Computed values

## clean Cu(111), tetrakis(tert-butoxo)hafnium adsorbed, 1.48 nm² cell
r2SCAN+rVV10 results
shortest hafnium–copper distance, from the molecule to the surface: 2.94 angstrom
shortest oxygen–copper distance, from the molecule to the surface: 2.05 angstrom
largest Hf-O bond stretch on adsorption: 10 %
net charge of the adsorbed molecule by Bader charge analysis: -0.10 e